Compound; Case; Theory; Remark; Segregation energy from its most stable site in bulk Ir (negative if bound) [eV]
grain boundary diffusion of Mo along the Σ5 (210)[001] symmetric tilt grain boundary in fcc Ir; -; r²SCAN; this method missed its lab check; -0.09
lateral Sn diffusion within the coincidence-lattice interface of Ir(111) on Ti-terminated TiN(111); matched at 16:13 surface cells, rotated by 13.9°, TiN strained by 0.8% and 0.8%; r²SCAN; "this method missed its lab check; an idealized interface; metastable, as the host can rebuild around the defect"; -0.38
Th diffusion along the coincidence-site-lattice interface between Ir(111) and Ta-terminated WC-structured TaN(0001); matched at 16:13 surface cells, rotated by 13.9°, TaN strained by 2.7% and 2.7%; RPBE; "the same calculation in r2SCAN missed its lab check; an idealized interface"; -0.63
C diffusion along the Ir(111)/Si-terminated 3C-SiC(111) coincidence interface; matched at 4:3 surface cells, rotated by 30°, SiC strained by 1.9% and 1.9%; GGA-PBEsol; "the same calculation in r2SCAN missed its lab check; an idealized interface"; -0.71